MgIn2Se3S [P1] by r2SCAN+D3(BJ) (remark: doubtful: it includes the strain energy of another functional's geometry) -> ΔE_mix vs. I-4 MgIn2Se4 and I-4 MgIn2S4 1.935 meV/atom